According to r2SCAN+rVV10, a (111) slab of Co2 Se4 Zn1 (Fd-3m) (NSP calculation) has a specific surface energy of 1.10 J/m².
According to PBEsol, the (100) surface of Nb5TcNi2B6 (Cm) (no spin) has a specific surface energy of 3.37 J/m².
According to Boltzmann transport with scattering in proportion to the density of states (r2SCAN's bands fitted to HSE06's, with spin-orbit coupling), At1 Au1 (F-43m) has a thermoelectric power of the undoped compound at 300 K, with relaxation time inversely proportional to the density of states of -56 μV K⁻¹, a Seebeck coefficient at 300 K and an electron concentration of 10²⁰ cm⁻³ with a scattering rate proportional to the density of states of -19 μV K⁻¹ and a Seebeck coefficient α at 300 K for 10²⁰ cm⁻³ hole doping with relaxation time τ ∝ 1/DOS of 42 μV K⁻¹.
At the r2SCAN, Reuss's bound at 300 K level, AlB2 (aluminium diboride) (P6/mmm) shows a bulk modulus in the Reuss approximation at T = 300 K from the r2SCAN meta-GGA of 175.8 GPa. As measured, AlB2 (P6/mmm) has a bulk modulus of 170 GPa.
According to r2SCAN, O4 Rh2 Sr1 (P21/m) has a rigidity modulus of 52 GPa and a Young's modulus of 138 GPa.
According to HSE06, As1 N3 Y2 (Cm) has a HSE06 hole complexity factor of 4.8, a minimum effective mass of holes over all directions at the HSE06 level of 0.30 mₑ, a largest principal hole effective mass (HSE06) of 2.89 mₑ, a min[E_VB1(k) − E_VB2(k)] for the top two valence bands near the VBM (HSE06) of 1.57 eV, an assured N_v*K* for holes (HSE06) of 2.2 and an assured hole density-of-states effective mass (HSE06) of 1.40 mₑ.
At the r2SCAN+rVV10 level, As2 Au1 Cu1 Te2 (Cc) shows a formation energy of -0.02 eV/atom.
According to strained cells' levels (r2SCAN, without spin-orbit coupling), ordered Mg0.5Cd0.5SnO3 (R3) (temperature: 300, bands: hse06, carriers: electrons, doping: 19) has a CBM deformation potential E_def of 5.3 eV.
At the r2SCAN+DMFT at 600 K with a fixed double counting level, Fe1 Ga2 Zn1 (P42/mnm) (double counting: fixed, bands: r2scan, kelvin: 600) shows a resistivity change with the assumed scattering rate scaled by 0.1 of 35 % and an electronic thermal conductivity κ_e in the paramagnetic state at 600 K from DMFT of 5.4 W/mK.
According to r2SCAN, BS (P63/mmc) (carriers: holes, per-atom: 0.1) has a superconducting critical temperature T_c at a hole concentration of 0.1 per atom in r2SCAN of 2.3 K, a superconducting T_c from an anisotropic r2SCAN calculation at a hole concentration of 0.1 per atom of 2.7 K, a r2SCAN electron-phonon coupling constant λ at a doping of 0.1 holes per atom of 0.42 and a logarithmic average phonon frequency ω_log at 0.1 holes per atom in r2SCAN of 41.4 meV.
At the r2SCAN level, Bi2 Nb2 O12 Sr1 Ti2 (P-4m2) shows a mean atomic volume of 12.9 Å³ per atom.
According to r2SCAN's bands fitted to HSE06's (with spin-orbit coupling), Nb3 Sb2 Te5 (I-43m) (temperature: 600, bands: hse06, carriers: holes, doping: 19) has a SOC-included HSE06 gap of the input bands of 1.18 eV.
At the r2SCAN level, Be1 C1 Ti1 (P63/mmc) shows a formation energy of -0.63 eV/atom.
At the Meep, on r2SCAN level, Cu1 Ni3 (Pm-3m) shows a dense-line contrast of the mask of 93.4 % and a best focus (BF) difference between two pitches on the photomask of 11.4 nm.
According to r2SCAN+rVV10, the (01-1) surface of B2NOF7 (P1) has a specific surface energy of 0.16 J/m².
At the r2SCAN level, cubic Laves phase LaIr2 shows a formation energy of -0.78 eV/atom.